According to GGA-PBEsol, the (100) surface of Ag2CuSnSe4 (I-4) (5.9 Å film) has a work function of 5.07 eV. According to HSE03, a (10-10)-oriented Y3Cu2In3 surface (P-62m) (6.5 Å thin film) has a work function of 3.33 eV. At the DFT-LDA level, a neutral silicon-site vacancy (site 1 of 8) in GeSi4C2 (Cm) (relative to the pure elements, supercell of 42 atoms) (remark: doubtful: it includes the strain energy of another functional's geometry) shows a formation enthalpy of 0.17 eV. At the r²SCAN level, neutral antisite gold on the scandium sublattice (next to 8 Au) in Sc4PtAu3 (Pmmm) (32 atoms per supercell) shows an electronic DOS in a window of about ±0.4 eV centered on the Fermi energy of 0.588 states/eV per atom.